HSE06 run on hexagonal La2O3 (P-3m1), W hopping between interstitial positions, path: the lowest for long-range travel within one plane, charge +2 (remark: not checked against measurements) finished: migration barrier = 2.29 eV, migration volume ΔVm = ∂Em/∂P = 28.6 Å³, ∂Em/∂ε_biax in the (001) plane, tensile strain positive = -11 meV/%, minimum strain derivative of the migration barrier over orientations, uniaxial stress along [100] (tensile strain positive) = -127 meV/%, maximum strain derivative of the migration barrier over orientations, uniaxial stress along [100] (tensile strain positive) = 85 meV/%
RPBE run on Mo adatom on Al-terminated A15 Mo3Al(210), ideal cut, lowest-energy termination (remark: the same calculation in r2SCAN missed its lab check on pure metals' adatoms; a lower path may exist; this ideal face wouldn't be stable in equilibrium) finished: migration barrier across [001] = 2.30 eV, effective diffusion barrier across [001], formation energy plus migration barrier, stoichiometric crystal at 300 °C = 2.64 eV
GGA-PBEsol run on Al2Ti (Cmmm), Ti vacancy, with the a axis shorter than b (remark: the same calculation in r2SCAN missed its lab check on diffusion in compounds; a lower path may exist) finished: migration energy Em (∥ c) = 3.14 eV, defect formation energy plus migration barrier along the c axis, stoichiometric crystal at 300 °C = 4.56 eV, activation energy for c-axis migration, measured from the lowest-lying metastable configuration on the path = 2.20 eV
RPBE run on aluminum vacancy on the (20-1)-oriented surface of C2/m-structured CuAl terminated by both Al and Cu atoms, ideal cut, cell with β = 125° (remark: the same calculation in r2SCAN missed its lab check on pure metals' adatoms; a lower form of the defect may exist; another, rearranged cut of this plane is lower; this ideal face wouldn't be stable in equilibrium) finished: migration barrier along [0-10] = 0.84 eV, Arrhenius activation energy for diffusion (formation + migration) in direction [0-10], stoichiometric material at 300 °C = 1.64 eV, migration barrier across [0-10] = 0.84 eV, effective diffusion barrier across [0-10], formation energy plus migration barrier, stoichiometric crystal at 300 °C = 1.64 eV